Simulation summary

r²SCAN predicts that InBNP [P3m1] has a mean atomic volume of 13.9 A^3/atom.